Calculated properties

crystal; space group; functional; result
orthorhombic Mg2Au5Al; Pbam; r2SCAN meta-GGA; "shear modulus of elasticity 29 GPa; Young's modulus (Y) 80 GPa"
orthorhombic SrGaP; Pnma; r2SCAN meta-GGA; incompressibility 51 GPa